r2SCAN predicts that Fe2 La1 P2 in #139 (-0.8% equibiaxial strain in (001)) has an electronic DOS in a window of about ±0.2 eV centered on the Fermi energy of 0.717 states/eV per atom.
PBE gives L12 TiRh3 an electronic DOS in a window of about ±0.2 eV centered on the Fermi energy of 0.924 states/eV per atom and a Fermi-surface average of vF of 4.020 10⁵ m/s.
LDA gives Mo1 O6 W1 in #123 (at a pressure of 6 GPa) an electronic DOS in a window of about ±0.2 eV centered on the Fermi energy of 0.073 states/eV per atom.
SCAN predicts that Lu1 Y1 in #221 has an electronic DOS in a window of about ±0.2 eV centered on the Fermi energy of 1.848 states/eV per atom and a Fermi-surface average of vF of 2.853 10⁵ m/s.
PBE predicts that Al1 Ba4 Sn3 in #25 (+1.2% equibiaxial strain in (001)) has an electronic DOS in a window of about ±0.2 eV centered on the Fermi energy of 0.559 states/eV per atom, an energy relative to the unstrained structure of 1.714 meV atom⁻¹ and an average in-plane stress (σxx + σyy)/2 (tensile > 0) of 0.644 GPa.
PBEsol gives Cr1 N2 Ta1 in #8 (in the unit cell of CrMoN2) an electronic DOS in a window of about ±0.2 eV centered on the Fermi energy of 0.483 states/eV per atom, a Fermi-surface average of vF of 4.192 10⁵ m/s, a spin polarisation near the Fermi level of 12.72 % and a highest spin moment of any atom of 0.362 μ_B.
PBEsol+D3(BJ) gives Ga3NAs2 in Imm2 an electronic DOS in a window of about ±0.2 eV centered on the Fermi energy of 0.030 states/eV per atom.
WC predicts that Cu1 Ru2 Ti1 in #123 (in the unit cell of TiRu2Al) has an electronic DOS in a window of about ±0.2 eV centered on the Fermi energy of 1.241 states/eV per atom and a Fermi-surface average of vF of 3.109 10⁵ m/s.
LDA gives rock-salt ZrC in Fm-3m (at 20 GPa) an electronic DOS in a window of about ±0.2 eV centered on the Fermi energy of 0.144 states/eV per atom.
SCAN predicts that Co1 Ru1 Ta1 Ti1 in #99 has an electronic DOS in a window of about ±0.2 eV centered on the Fermi energy of 0.483 states/eV per atom, a Fermi-surface average of vF of 3.523 10⁵ m/s, a spin polarisation near the Fermi level of 43.50 % and a highest spin moment of any atom of 1.595 μ_B.
PBE+D3 gives calcium diantimonide in #11 (remark: doubtful) an electronic DOS in a window of about ±0.2 eV centered on the Fermi energy of 0.332 states/eV per atom.
r2SCAN predicts that Ag2 Mg1 in #227 (in the unit cell of MgCu2) has an electronic DOS in a window of about ±0.2 eV centered on the Fermi energy of 0.395 states/eV per atom.